At the r2SCAN+U level, Cu2Cr2O7 (Fdd2, no. 43) shows a nearest neighbours (Cr–O) of 1.65 Å and a nearest neighbours (Cu–O) of 1.91 Å.
At the r2SCAN+rVV10 shifted to the HSE06 gap level, In3AsSe2S (Pmn21, no. 31) shows a refractive index at long wavelengths of 2.70, an electronic permittivity of 7.32, a refractive index at 589 nm of 3.00, a birefringence at long wavelengths of 0.046, a birefringence at 589 nm of 0.266 and an onset of direct absorption at 1 per μm of 1.44 eV.
At the HSE06 hybrid DFT level, NpSeI (Pmmn, no. 59) shows a calculated band gap of 2.26 eV.
According to r2SCAN meta-GGA, SrGa3Al9O19 (P63/mmc, no. 194) has an energy above hull of 0.0 meV/atom, a cohesive energy of 6.08 eV/atom and a density of 4.63 g/cm³.
At the r2SCAN+rVV10 level, Nb2Se3 (P3m1, no. 156) shows a magnetisation of 0.018 T and a spin polarisation at Fermi level of 28 %.
At the r2SCAN+rVV10 level, Ba2C2I (P-1, no. 2) shows a calculated band gap with spin-orbit coupling of 0.00 eV.
According to r2SCAN+rVV10, C5H6N6S4 (P-1, no. 2) has an energy of formation of 0.07 eV per atom.
According to r2SCAN+rVV10, K3Y3TiSe8 (R-3m, no. 166) has a volume of 29.2 Å³ per atom.
According to r2SCAN meta-GGA, Y2Ni7 (P63/mmc) has a nearest neighbours (Ni–Ni) of 2.41 Å and a nearest neighbours (Y–Ni) of 2.80 Å.
According to HSE06 hybrid DFT, Ba3Au2Zn2P4 (P-3m1) has a calculated band gap of 0.00 eV.
At the r2SCAN meta-GGA level, VW4Mo2 (P-1) shows a plasma frequency of 6.65 eV, a rms Fermi velocity of 8.06 ×10⁵ m/s, a resistivity times mean free path of 9.55 ×10⁻¹⁶ Ω m², a lowest plasma frequency of 6.45 eV, a highest plasma frequency of 6.94 eV and a resistivity times mean free path along best axis of 8.61 ×10⁻¹⁶ Ω m².
At the r2SCAN meta-GGA level, V3S (P42/nbc) shows a states at the Fermi level per eV per atom of its element (V 3d) of 0.77 and a states at the Fermi level per eV per atom of its element (S 3p) of 0.050.
At the r2SCAN meta-GGA level, the 193Ir Mössbauer spectrum of Sc3IrZn3Ge2 (P-62m) shows an isomer shift against Ir metal (Ir) of 0.87 mm/s.
At the r2SCAN meta-GGA level, Fe2RhPt (Cmmm, no. 65) shows a shear modulus of 95.8 GPa, a Young's modulus of 250 GPa, a Poisson ratio of 0.31, a density of 12.6 g/cm³, a hydrostatic bulk modulus of 214 GPa and a universal anisotropy index of 1.0.
At the r2SCAN meta-GGA level, Ti2Nb6Ru (C2/m, no. 12) shows a colour CIELAB (L*) of 83, a colour CIELAB (a*) of -1, a colour CIELAB (b*) of 4 and a colour CIELAB (C*) of 4.
According to HSE06 hybrid DFT, BaSrCeCrO6 (P1) has a calculated least direct gap of 2.37 eV.